{"compound": "SiC (carborundum)", "space_group": "P63mc", "system": "N_Si at a 30° Si-core Shockley partial on the (0001) basal plane, 4H polytype, Burgers vector 1/3⟨1-100⟩, line along ⟨11-20⟩, glide plane (0001), core structure: glide set, with its core atoms paired along the line, one defect per 12.3 Å of line", "method": "r²SCAN", "distance from N to its nearest atom (at the core, charge 0) [Å]": 1.53, "Löwdin charge of N (at the core, charge 0) [e]": -0.39, "Hirshfeld moment of N (at the core, charge 0) [μB]": 0.14, "distance of its best site from the core's centre (charge 0) [Å]": 0.7, "excess Voronoi volume of its best site in the clean core (charge 0) [%]": 11.6}
{"compound": "Hf0.25Zr0.75O2 with the monoclinic P21/c structure, Al acceptors on 12.5% of the cation sublattice, O-site vacancies (3.12%) providing charge compensation", "system": "no applied stress, one SQS realization with cell contents Zr21Hf7Al4O62", "method": "PBEsol", "mean static permittivity (at fixed strain)": 19.7, "lowest principal static permittivity (at fixed strain)": 16.3, "middle principal static permittivity (at fixed strain)": 21.1, "highest principal static permittivity (at fixed strain)": 21.9}